Calculated properties

| compound | space group | functional | net magnetic moment μ [μB/atom] |
|---|---|---|---|
| tetragonal CaCoSi | P4/nmm | PBEsol | 0.00 |